{"formula": "CaMgW2O8", "sg": "I-4", "xc": "PET-OMAD-S (machine-learned potential)", "C11 [GPa]": 143.4, "C12 [GPa]": 79.20, "C13 [GPa]": 57.46, "C33 [GPa]": 135.7, "C44 [GPa]": 7.09}
{"formula": "bcc titanium", "xc": "revPBE", "remark": "doubtful: the cell is unstable against strain in DFT", "C11 [GPa]": 94.19, "C12 [GPa]": 111.8, "C44 [GPa]": 41.92}
{"formula": "Zn2Ge2C3", "sg": "R3m", "xc": "SevenNet-l3i5 (machine-learned potential)", "C11 [GPa]": 204.7, "C12 [GPa]": 123.0, "C13 [GPa]": 49.82, "C33 [GPa]": 204.8, "C44 [GPa]": 8.69}
{"formula": "TiCoAl2", "sg": "Fm-3m", "xc": "GGA-PBE", "remark": "doubtful: the cell is unstable against strain in DFT", "C11 [GPa]": 109.2, "C12 [GPa]": 140.6, "C44 [GPa]": 40.39}
{"formula": "titanium(IV) oxide", "sg": "Fm-3m", "case": "on the lattice of ZrO2", "xc": "LDA", "C11 [GPa]": 399.8, "C12 [GPa]": -18.30, "C44 [GPa]": -1.77}
{"formula": "InGa3B2N6", "sg": "P3m1", "xc": "PET-OMAD-S (machine-learned potential)", "C11 [GPa]": 142.8, "C12 [GPa]": 303.8, "C13 [GPa]": 104.3, "C33 [GPa]": 517.0, "C44 [GPa]": 79.42}
{"formula": "RuCo", "sg": "Pm-3m", "xc": "GGA-PBE", "remark": "doubtful: the cell is unstable against strain in DFT", "C11 [GPa]": 170.8, "C12 [GPa]": 280.0, "C44 [GPa]": 167.1}
{"formula": "ordered Mg0.5Zn0.5S", "sg": "P4/mmm", "case": "on the lattice of MgZnSe2", "xc": "SevenNet-0 (machine-learned potential)", "C11 [GPa]": 77.92, "C12 [GPa]": -1.44, "C13 [GPa]": 40.47, "C33 [GPa]": 38.51, "C44 [GPa]": 39.44}
{"formula": "VBGe2", "sg": "R3m", "xc": "PET-OMat-S (machine-learned potential)", "C11 [GPa]": 157.7, "C12 [GPa]": 78.69, "C13 [GPa]": 53.88, "C33 [GPa]": 135.8, "C44 [GPa]": -77.63}
{"formula": "TiCrCN", "sg": "R3m", "xc": "SevenNet-l3i5 (machine-learned potential)", "remark": "not the ground state", "C11 [GPa]": 174.2, "C12 [GPa]": 486.2, "C13 [GPa]": 180.3, "C33 [GPa]": 376.7, "C44 [GPa]": -536.1}
{"formula": "YAl4BN6", "sg": "P3m1", "xc": "PET-OMat-S (machine-learned potential)", "C11 [GPa]": -1782, "C12 [GPa]": 2186, "C13 [GPa]": 94.77, "C33 [GPa]": 366.9, "C44 [GPa]": -137.9}
{"formula": "fluorite-type magnesium difluoride", "xc": "SevenNet-0 (machine-learned potential)", "C11 [GPa]": 229.8, "C12 [GPa]": 33.93, "C44 [GPa]": -3.68}